Computed values

When Ga₇As₂Sb₅ (R3m) is calculated with PET-OMAD-S+D3(BJ) (machine-learned potential), the shear modulus (Hill average) is 28.82 GPa, the Young's modulus (Hill average) is 73.69 GPa, the elastic constant C11 is 98.76 GPa, the elastic constant C12 is 35.33 GPa, the elastic constant C13 is 29.83 GPa and the elastic constant C33 is 111.3 GPa.

We ran LDA on Cu2ZrCl6 (R-3) and found that its shear modulus (Hill average) is 10.95 GPa, its Young's modulus (Hill average) is 29.49 GPa, its elastic constant C11 is 56.64 GPa, its elastic constant C12 is 35.91 GPa and its elastic constant C13 is 17.06 GPa.